Calculated properties

We ran DFT-PBEsol on the (110) surface of RbAlS2 in Ama2 (5.2 Å film) and found that its electron affinity is 2.53 eV. We ran DFT-PBEsol on the (010) surface of BaV2O6 in P21/c (5.3 Å film) and found that its electron affinity is 3.68 eV. We ran DFT-HSE06 on the (110) surface of In2AlAs3 in Cmc21 (8.2 Å film) and found that its electron affinity is 3.64 eV. When the (11-20) surface of Cd3Mg2Se3Te2 in R3m (4.4 Å thin film) is calculated with DFT-PBEsol, the electron affinity is 3.53 eV.